With r2SCAN meta-GGA, we obtain for the oxygen vacancy with 2 added hydrogen atoms near the interface of SiO2 deposited on 4H-SiC(11-20) (0.6 angstroms inside the SiO2 (amorphous) from interface 1) (remark: one site in one model; shallow levels aren't counted; the passivant doesn't stay bonded at the defect; the defect moves or rebonds away from this site) a stable charge state at the VBM of 4H-SiC of 1 e and a stable defect charge in the n-type limit (EF = E_CBM) of 4H-SiC of 0.00 e.
With DD-PBE0 on HSE06 geometries, we obtain for a hafnium–zirconium defect pair (HfAl–ZrAl) in α-Al2O3 (charge +1, spin 1/2, about C3 symmetry, nucleus: Al with 6 O at 1.83 to 2.01 Å, 3.49 Å from the atom with the most spin, mean of 3 alike) (remark: the isotropic part lacks core polarization) a ²⁷Al isotropic hyperfine coupling constant of 2.78 MHz and a b(²⁷Al) = (A∥ − A_iso)/2 of 0.46 MHz.
Calculations on anion fragmentation (GaCl2(NiPr2)⁻ → GaCl2 + NiPr2⁻, gas phase) with ωB97M-V//ωB97X-D3(BJ) (remark: not checked against measurements) yield a ΔE_diss(0 K) of 3.55 eV.
With RPBE//r2SCAN+rVV10, we obtain for the etch step Cl(g) → Cl (on its neighbour Si), with none of the surface's bonds parted (the first reaction of Cl• near the Si-Si back bond of (*Si)2SiF2; once the site has reacted with 1 F2) on (2×1) Si(100) with F on every dimer atom, one each (1.18 nm² slab cell) (remark: not checked against measurements; the path was followed in a higher electronic state; without the halogen atom's spin-orbit coupling) an energy of the product relative to the separated reactants of -0.92 eV.
Calculations on substitutional magnesium on the scandium site (MgSc) in cubic Sc2O3 in #206 (Sc site, CN = 6 (O), d_avg = 2.12 Å, M = 1 μB (q = 0), 0 μB (q = -1), metastable at q = -1) with HSE06 hybrid DFT (remark: the same atoms are lower as another defect) yield a transition level ε(0/-1) measured from the VBM of 0.79 eV and a transition level ε(0/-1) measured down from the CBM of 4.92 eV.
Calculations on an O atom (bonded to 2 Ga and 1 Zn; 3.53 Å from the defect) at interstitial H (charge +1; as a hydroxyl; nearest metals Ga at 2.4 Å, Zn at 2.6 Å, Zn at 2.6 Å, Ga at 2.6 Å and Zn at 2.7 Å) in amorphous Ga-Zn-O with Ga:Zn = 1:1 with HSE06 on r2SCAN geometries (remark: such values missed their lab check; a learned potential made the glass) yield a ¹⁷O quadrupolar coupling constant C_Q of 4.97 MHz.
Calculations on an O atom (in GaHO; bonded to H and Ga, and to Hf of the surface) of the adsorbed product of the step O-H* + O-Ga(OH)2* → (O)2Ga(OH)* + H2O (earlier: GaMe3 binds at O-H and loses Me as CH4, then H2O replaces the grafted group's Me with OH, releasing CH4 (twice)) on hydroxylated (-111) surface of monoclinic HfO2 with 2.3 terminal and 2.3 bridging OH groups per nm² (adsorbate coverage of 0.76 per nm²) with r2SCAN ΔSCF on r2SCAN+rVV10 geometries (remark: its lab check passed, but had no case like this; the product may have lower forms) yield a binding energy Eb of the oxygen 1s level with respect to the vacuum level of the surface without adsorbates (calibrated to one measured line) of 537.35 eV, an O 1s binding energy shift relative to the substrate peak of 2.14 eV, an initial-state contribution to the O 1s core-level shift relative to the substrate peak of 1.07 eV and an O 1s final-state shift vs. the substrate line of 1.07 eV.
With r2SCAN on HSE06 geometries, we obtain for substitutional ruthenium on the zinc site (RuZn) in ZnO (charge 0, spin 2, about Cs symmetry, nucleus: O with 4 Zn at 1.97 to 1.98 Å, 3.59 Å from the atom with the most spin) (remark: in a test radical the isotropic part was over 25% off the all-electron value) a ¹⁷O hyperfine coupling (Axx + Ayy + Azz)/3 of -0.72 MHz and an anisotropic ¹⁷O hyperfine coupling constant b (A∥ = a + 2b) of -0.37 MHz.